Calculated properties

According to scalar-relativistic MP2, an isolated pair of neutral Ti and Ge atoms (lowest electronic state found, relative to the separate atoms) (remark: not checked against measurements) has an interatomic potential energy U(r) at r = 1.2 Å of 41.77 eV, an interatomic potential energy U(r) at r = 1.5 Å of 10.69 eV, an interatomic potential energy U(r) at r = 1.6 Å of 6.330 eV, an interatomic potential energy U(r) at r = 1.8 Å of 1.865 eV, an interatomic potential energy U(r) at r = 2 Å of -1.863 eV and an interatomic potential energy U(r) at r = 2.2 Å of -1.176 eV.
At the scalar-relativistic r2SCAN level, an isolated pair of neutral Ba and Hg atoms (lowest electronic state found, relative to the separate atoms) (remark: not checked against measurements) shows an interatomic potential energy U(r) at r = 2.6 Å of 0.977 eV, an interatomic potential energy U(r) at r = 2.8 Å of 0.402 eV, an interatomic potential energy U(r) at r = 3 Å of 0.140 eV, an interatomic potential energy U(r) at r = 3.25 Å of 0.014 eV and an interatomic potential energy U(r) at r = 3.5 Å of -0.102 eV.
At the scalar-relativistic Hartree-Fock level, a free pair of neutral manganese and copper atoms (pair energy minus the sum of the isolated-atom energies, lowest state found) (remark: not checked against measurements) shows an interatomic potential energy U(r) at r = 0.6 Å of 607.1 eV, an interatomic potential energy U(r) at r = 0.7 Å of 342.0 eV, an interatomic potential energy U(r) at r = 0.8 Å of 205.4 eV, an interatomic potential energy U(r) at r = 0.9 Å of 128.6 eV, an interatomic potential energy U(r) at r = 1 Å of 83.14 eV and an interatomic potential energy U(r) at r = 1.1 Å of 54.82 eV.
At the scalar-relativistic MP2 level, a free pair of neutral sulfur and molybdenum atoms (pair energy minus the sum of the isolated-atom energies, lowest state found) (remark: not checked against measurements; less sure, as one determinant describes the pair poorly) shows an interatomic potential energy U(r) at r = 1.8 Å of -1.995 eV.
According to scalar-relativistic ωB97M-V, a free pair of neutral scandium and tantalum atoms (pair energy minus the sum of the isolated-atom energies, lowest state found) (remark: not checked against measurements; lacks spin-orbit coupling, which matters here) has an interatomic potential energy U(r) at r = 1 Å of 135.4 eV, an interatomic potential energy U(r) at r = 1.1 Å of 85.26 eV, an interatomic potential energy U(r) at r = 1.2 Å of 54.00 eV, an interatomic potential energy U(r) at r = 1.3 Å of 33.46 eV, an interatomic potential energy U(r) at r = 1.4 Å of 20.22 eV and an interatomic potential energy U(r) at r = 1.5 Å of 11.77 eV.
At the scalar-relativistic Hartree-Fock level, an isolated pair of neutral O and S atoms (lowest electronic state found, relative to the separate atoms) (remark: not checked against measurements) shows an interatomic potential energy U(r) at r = 0.1 Å of 9603.8 eV, an interatomic potential energy U(r) at r = 0.125 Å of 6750.6 eV, an interatomic potential energy U(r) at r = 0.15 Å of 4997.6 eV, an interatomic potential energy U(r) at r = 0.2 Å of 2999.0 eV, an interatomic potential energy U(r) at r = 0.25 Å of 1910.3 eV and an interatomic potential energy U(r) at r = 0.3 Å of 1264.9 eV.
According to scalar-relativistic r2SCAN, a free pair of neutral yttrium and gold atoms (pair energy minus the sum of the isolated-atom energies, lowest state found) (remark: not checked against measurements) has an interatomic potential energy U(r) at r = 0.35 Å of 10405.2 eV, an interatomic potential energy U(r) at r = 0.4 Å of 7167.7 eV, an interatomic potential energy U(r) at r = 0.45 Å of 5026.4 eV, an interatomic potential energy U(r) at r = 0.5 Å of 3566.8 eV, an interatomic potential energy U(r) at r = 0.6 Å of 1927.2 eV and an interatomic potential energy U(r) at r = 0.7 Å of 1122.0 eV.
According to scalar-relativistic Hartree-Fock, a free pair of neutral beryllium and oxygen atoms (pair energy minus the sum of the isolated-atom energies, lowest state found) (remark: not checked against measurements) has an interatomic potential energy U(r) at r = 0.05 Å of 6746.4 eV, an interatomic potential energy U(r) at r = 0.07 Å of 4339.4 eV, an interatomic potential energy U(r) at r = 0.1 Å of 2630.4 eV, an interatomic potential energy U(r) at r = 0.125 Å of 1874.1 eV, an interatomic potential energy U(r) at r = 0.15 Å of 1389.5 eV and an interatomic potential energy U(r) at r = 0.2 Å of 820.8 eV.
According to scalar-relativistic Hartree-Fock, a free pair of neutral calcium and zinc atoms (pair energy minus the sum of the isolated-atom energies, lowest state found) (remark: not checked against measurements) has an interatomic potential energy U(r) at r = 3 Å of 0.517 eV and an interatomic potential energy U(r) at r = 3.25 Å of 0.302 eV.
At the scalar-relativistic LDA level, a free pair of neutral helium and tin atoms (pair energy minus the sum of the isolated-atom energies, lowest state found) (remark: not checked against measurements) shows an interatomic potential energy U(r) at r = 0.8 Å of 54.35 eV, an interatomic potential energy U(r) at r = 0.9 Å of 34.48 eV, an interatomic potential energy U(r) at r = 1 Å of 21.88 eV, an interatomic potential energy U(r) at r = 1.1 Å of 13.92 eV, an interatomic potential energy U(r) at r = 1.2 Å of 8.880 eV and an interatomic potential energy U(r) at r = 1.3 Å of 5.682 eV.
According to scalar-relativistic CCSD(T), an isolated pair of neutral H and Se atoms (lowest electronic state found, relative to the separate atoms) (remark: not checked against measurements) has an interatomic potential energy U(r) at r = 0.6 Å of 47.24 eV, an interatomic potential energy U(r) at r = 0.7 Å of 26.97 eV, an interatomic potential energy U(r) at r = 0.8 Å of 14.49 eV, an interatomic potential energy U(r) at r = 0.9 Å of 6.832 eV, an interatomic potential energy U(r) at r = 1 Å of 2.183 eV and an interatomic potential energy U(r) at r = 1.1 Å of -0.576 eV.
According to scalar-relativistic PBE0, a free pair of neutral titanium and niobium atoms (pair energy minus the sum of the isolated-atom energies, lowest state found) (remark: not checked against measurements) has an interatomic potential energy U(r) at r = 1.2 Å of 38.38 eV, an interatomic potential energy U(r) at r = 1.3 Å of 21.67 eV, an interatomic potential energy U(r) at r = 1.4 Å of 11.25 eV, an interatomic potential energy U(r) at r = 1.5 Å of 4.996 eV, an interatomic potential energy U(r) at r = 1.6 Å of 1.184 eV and an interatomic potential energy U(r) at r = 1.8 Å of -1.842 eV.